| compound | symmetry | theory | volume [Å³ per atom] |
|---|---|---|---|
| SnSiO4 | I41md | MACE-MPA-0+D3(BJ) (machine-learned potential) | 10.1 |